SCAN predicts that tetragonal KAuTe₂ (space group #127) has a ΔE_f of -0.7 eV atom⁻¹. DFT-PBEsol predicts that cubic LiZrRhSn (space group #216) has an electron effective mass m* of 2.80 m_0.